First-principles data

Q: What does HSE06 give for the neutral Ti vacancy (V_{Ti}) (14-fold site) in Ti3WCo2 intermetallic [P4/mmm] (24-atom host supercell, chemical potentials taken from the elemental phases) (remark: doubtful: it includes the strain energy of another functional's geometry)?
A: The formation enthalpy is 3.76 eV.

Task: estimate the r2SCAN result for a neutral Mg vacancy in Mg3Y3PdCuAl [P3] (27-atom cell, from the pure elements).
Answer: formation enthalpy 1.75 eV

Task: estimate the OFR2 result for the neutral Zr vacancy (V_{Zr}) (15-fold site) in magnesium zirconium nitride MgZr3N [Cmcm] (30-atom host supercell, chemical potentials taken from the elemental phases) (remark: doubtful: it includes the strain energy of another functional's geometry).
Answer: formation enthalpy 3.52 eV

Task: estimate the AM05 result for a neutral As interstitial in CrAsSe [Pca21] (24-atom cell, from the pure elements) (remark: doubtful: it includes the strain energy of another functional's geometry).
Answer: formation enthalpy 2.18 eV